the (110) CoAgAl2 surface (P4/mmm, tetragonal) (4.0 Å film) was studied in DFT (PBEsol), where its surface energy γ equals 1.68 J m⁻². Within DFT (r2SCAN), neutral B in an interstitial position in ZrSi2 (Cmcm, orthorhombic) (30-atom cell) is found to have a maximum change in position of a host atom of 0.270 angstrom.